Calculated properties

[r2SCAN] L12 MnNi3, ε_biax = -0.8% in the (001) plane (remark: without LO-TO splitting): highest zone-center phonon frequency = 305 cm⁻¹